Calculated properties

La3IrBiO (P21/m) by r²SCAN+rVV10 → absorption cross section per unit volume of a small sphere in water from 400 to 700 nm 13 μm²/μm³, absorption cross section per unit volume of a small sphere in water from 700 to 1350 nm 5.1 μm²/μm³
Ba$_3$CeMgS$_6$ (#167) by r²SCAN+rVV10 → hole effective mass m$_h$* in the (001) plane 2.0 m0, hole mass parallel to the c-axis 1.8 m0
SnSbSe2Br (P21/m) by r²SCAN+rVV10 → Se 4p orbital occupancy per atom 4.5, centre of gravity of the occupied Se 4p states with respect to the top of the valence band -2.74 eV, Br 4p orbital occupancy per atom 5.4, centre of gravity of the occupied Br 4p states with respect to the top of the valence band -2.72 eV
LiAl(NH$_2$)$_4$ (#14) by r²SCAN+rVV10 → stiffness matrix element C$_{11}$ 25.2 GPa, stiffness matrix element C$_{12}$ 10.8 GPa, stiffness matrix element C$_{13}$ 13.4 GPa, stiffness matrix element C$_{22}$ 27.1 GPa, stiffness matrix element C$_{23}$ 12.1 GPa, stiffness matrix element C$_{33}$ 21.9 GPa
TaNb$_2$W (#216) by r2SCAN → average atomic basin volume of tantalum from Bader analysis 16.8 Å³, average atomic basin volume of niobium from Bader analysis 15.8 Å³, average atomic basin volume of tungsten from Bader analysis 21.0 Å³
CaYb(CN$_2$)Br$_2$ (#8) by r2SCAN → electron density-of-states effective mass 2.6 m0, effective density of states in the conduction band at 300 K 1e+20 per cm³, splitting between the lowest and second-lowest conduction bands 0.20 eV, valence band DOS mass 45 m0, N$_v$ at 300 K 7.6e+21 per cm³, VB1–VB2 splitting 0.00 eV
Hf3Zr3VBi2 (P-62m) by r2SCAN → electronic density of states N(E$_F$) with SO coupling 0.71 per eV per atom
PmDyV$_2$O$_8$ (#119) by r2SCAN → ab-plane effective electron mass 1.3 m0, effective electron mass in the c direction 0.98 m0